Calculated properties

Crystal; Symmetry; Case; Theory; Remark; Result
cubic V₂HfSi; #225; (110) slab, thickness t = 8.6 Å; PBEsol; doubtful; electronic density of states near the Fermi level (within about 0.2 eV) 1.149 states/eV per atom
MoCo2B4; Immm; (001) surface, 18.6 Å film; PBE; -; work function φ 5.00 eV